Simulation summary

A foreign Mn atom on the (111) crystal face of Rh (space group Fm-3m) (unreconstructed, with the B step (close-packed, with a triangular microfacet), on the vicinal (332) surface with terraces 12.3 Å wide, one Mn per 8.0 Å of step, with Mn as an adatom on the terrace, in an hcp hollow) was studied in PBEsol (remark: converged only to about 0.04 eV), where its work-function shift Δφ with respect to the clean surface equals -0.46 eV.
Adsorbed atomic Br on the (111) surface of Cu (space group Fm-3m) (unreconstructed, with the B step (close-packed, with a triangular microfacet), on the vicinal (332) surface with terraces 11.7 Å wide, one Br per 7.6 Å of step, with Br in the terrace's middle, in an hcp hollow, bonded to 3 Cu of the terrace) was studied in PBEsol (remark: converged only to about 0.04 eV), where its work-function shift Δφ with respect to the clean surface equals 0.02 eV.